compound  symmetry  functional  calculated band gap [eV]
O9Pb3SnTi2  Cm, No. 8  PBE0  4.37
Ag3AuK4S8Zr2  C2, No. 5  hybrid DFT (HSE06)  2.63